[vdW-DF-cx] Na2Hg2CTe (P-6m2) (remark: doubtful: it relaxed to a cell whose proportions differ from the given one's by over 8%): volume = 21.9 Å3/atom
[revPBE] TaMo2WAs6 (Cm): theoretical E_gap = 0.00 eV
[CHGNet 0.3.0 (machine-learned potential)] L12 Fe3Pt, (001) plane strained biaxially by +2% (remark: without LO-TO splitting): ω_max(Γ) = 115 cm⁻¹
[DFT-PBEsol] Fe-Co compound Fe3Co (No. 25): ΔHf = 0.03 eV atom⁻¹